Calculated properties

r2SCAN run on Ti₃W₂Zn in P4/mmm, No. 123 finished: volumetric mass density = 10.09 g/cm^3, ΔE vs. competing phases = 89 meV per atom, energy of cohesion = 5.28 eV per atom, density of states at the Fermi level = 1.11 per eV per atom
r2SCAN+U+rVV10 run on Ba2SrNi3O9 in R-3c finished: volumetric mass density = 6.21 g/cm^3, ΔE vs. competing phases = 73 meV per atom
r2SCAN run on NaAlSi₂O₆ jadeite, temperature: 300 finished: r2SCAN-BTE phonon thermal conductivity at 300 K, maximised over all directions = 12.35 W/(m·K), lattice contribution to the thermal conductivity at 300 K (directional average, single isotope per element, r2SCAN + BTE) = 9.64 W/(m·K), 4-phonon to total scattering rate ratio for heat-carrying modes (phonon BTE, r2SCAN, 300 K) = 7.3 %, mean free path above which phonons carry half of the heat at 300 K (Boltzmann transport, r²SCAN) = 38.4 nm, r2SCAN-BTE κ_l ∥ a at 300 K = 8.23 W/(m·K), lattice contribution to the thermal conductivity along b at 300 K (Boltzmann transport, r2SCAN meta-GGA) = 8.27 W/(m·K); vs measured: thermal conductivity 6.661 W/(m K) (jadeite)
r2SCAN run on PbRu₂O₆ in P3̄1m, No. 162 finished: maximum local moment m_max = 1.34 μ_B, saturation magnetisation μ_0M_s = 0.00 T, energy of the lowest non-ferromagnetic order relative to the ferromagnetic state = -219 meV per magnetic atom
Meep, on r2SCAN with the gap of HSE06 run on Sc₃Hf₆Ir₆PdPt₂Bi₃Sb₆ in Imm2, No. 44, gap: HSE06, wavelength: 365, period: 100, width: 28, height: 150 finished: WGP ER (λ = 365 nm) = 58.6 dB, 365 nm transmittance as a wire-grid polarizer = 63 %
r2SCAN run on Pt₈AsS₁₅ in P2/m, No. 10 finished: mean atomic volume = 20 Å³/atom
phonons alone in r2SCAN, at 300 K run on ScVC2 in Pnma finished: electron MFP at 300 K (r²SCAN, incl. SOC correction if any) = 5.9 nm, phonon contribution to the electrical resistivity at 300 K = 39.46 micro-ohm cm
r2SCAN run on CaV₂O₆ in C2/m, No. 12 finished: mean atomic volume = 12 Å³/atom
Boltzmann equation in r2SCAN run on Lu₂WO₆ in P2/c, No. 13, temperature: 300 finished: Tr(κ_L)/3 (r2SCAN, T = 300 K) = 5.24 W/(m·K), lowest directional κ_L at 300 K (r2SCAN, phonon BTE) = 4.45 W/(m·K), lattice thermal conductivity anisotropy ratio κ_max/κ_min at 300 K (BTE, r2SCAN) = 1.29, mode-averaged phonon linewidth normalized by frequency at 300 K with the r2SCAN meta-GGA = 1.9 %, proportion of κ_L due to wave-like phonon tunnelling at 300 K (Boltzmann equation, r2SCAN) = 9.19 %
HSE06 run on Cs₂Ge₂O₃Se₂ in P4̄3m, No. 215 finished: net magnetic moment μ = 0.0 μB per atom
r2SCAN run on MgTiSb₂O₈ in Cmm2, No. 35 finished: ion-clamped dielectric constant (r²SCAN) = 4.36
r2SCAN run on Pd2HfS4 in I41/a finished: net magnetic moment μ = 0.0 μB per atom
HSE06+D3 run on BaSnP₂ in I4̄2d, No. 122 finished: calculated VBM–CBM gap = 1.4 eV
r2SCANh run on CsCdAlP₂ in Cccm, No. 66 finished: net magnetic moment μ = 0.0 μB per atom
r2SCAN run on Ba₆Sr₃Pb₃Cu₆Sn₆Sb₂S₃₂ in R3, No. 146, temperature: 300 finished: c-axis κ_lat at 300 K from first-principles Boltzmann transport (r²SCAN) = 0.45 W/(m·K)
r2SCAN+rVV10 run on ordered Hg₀.₂Cd₀.₄Zn₀.₄ in R3̄m, No. 166 finished: net magnetic moment μ = 0.0 μB per atom
r2SCAN run on ordered Zr₀.₇₅Ti₀.₂₅Ta₄N₆ in P312, No. 149, (112̄0) slab finished: electron work function = 3.8 eV
r2SCAN run on LiNi3O4 in Pm-3m finished: enthalpy of formation = -1.3 eV per atom
r2SCAN+rVV10 run on cubic AlP finished: modulus of rigidity = 51 GPa, Young modulus = 129 GPa
r2SCAN run on YGeSiH4BrF2 in P2/m finished: net magnetic moment μ = 0.0 μB per atom
HSE06, on the structure from r2SCAN+U, of the electrons alone, at long wavelengths run on perovskite CdVO3 in Pnma finished: refractive index = 2.526, optical birefringence = 0.149
DD-RSH-CAM with spin-orbit coupling run on CuCdBS₃ in Cc, No. 9 finished: calculated VBM–CBM gap = 3.3 eV
r2SCAN+rVV10 run on TlCu2TaTe4 in C2 finished: volumetric mass density = 7.12 g/cm^3, energy of cohesion = 3.91 eV per atom
r2SCAN run on AlTi₄N₅ in R3̄m, No. 166 finished: mean atomic volume = 9 Å³/atom
r2SCAN run on Mg₃Sc₄O₈ in R3̄m, No. 166 (remark: the magnetic order is undecided) finished: maximum local moment m_max = 0.25 μ_B, saturation magnetisation μ_0M_s = 0.00 T, magnitude of the spin polarization at the Fermi level = 0.00 %, energy of the lowest non-ferromagnetic order relative to the ferromagnetic state = -2 meV per magnetic atom
PBEsol run on TiVPt₄ in Pmmm, No. 47 finished: enthalpy of formation = -0.7 eV per atom
a learned potential, on a structure that the potential relaxed and DFT didn't run on Ni₃In₂Ga in P6̄m2, No. 187 finished: MLIP-relaxed volume (no DFT relaxation) = 15.94 Å³/atom, formation energy from a machine-learning potential on its own relaxed structure without DFT relaxation = -0.294 eV per atom, MLIP energy above competing phases (MLIP-relaxed structure, no DFT relaxation) = 40 meV per atom
r2SCAN run on Zr₂MoC₃ in P3̄m1, No. 164 finished: mean atomic volume = 12 Å³/atom
DD-r2SCANH run on AlSiP in P3m1, No. 156 finished: minimum direct energy gap less the fundamental gap with the dielectric-dependent hybrid DD-r²SCANH = 0.80 eV
linear response in r2SCAN run on Sc₃CoC₄ in Immm, No. 71, spin-orbit: if heavy finished: electron-phonon coupling strength from r²SCAN with any correction for spin-orbit interaction = 0.39
r2SCAN run on Rb4La2BiSbF16 in P1, (100) surface finished: surface energy per unit area = 0.4 J m⁻²
r2SCAN run on TaPtGa in F-43m, (311) surface (remark: may be polar) finished: surface energy per unit area = 2.5 J m⁻²